Crystal & Case & Method & Remark & Theoretical dopant-induced band-gap change ΔEg between host-derived band edges [eV] \\
\hline
chlorine-doped TiO₂ in the anatase (I41/amd) structure (Cl on 1.56% of O sites, 9.1×10²⁰ Cl atoms per cm³) & neutral-dopant supercell, cell held at the pristine r2SCAN lattice, mirror-only site symmetry, spin-orbit coupling omitted & DFT (r2SCAN) & the same calculation in HSE06 missed its lab check; another form is close in energy, and other methods may prefer it & 0.105 \\
wurtzite CdS (P63mc) with In on 1.39% of the Cd sites (2.8×10²⁰ cm⁻³) & periodic array of neutral dopants, at the undoped r2SCAN+rVV10 lattice, no spin-orbit coupling & LAK on r²SCAN geometries & the same calculation in HSE06 missed its lab check & -0.034 \\
cubic SrTiO3 (Pm-3m) with H on 2.08% of the O sites (1.0×10²¹ cm⁻³) & periodic array of neutral dopants, at the undoped r2SCAN lattice, no spin-orbit coupling & LAK on r²SCAN geometries & the same calculation in HSE06 missed its lab check & 0.150 \\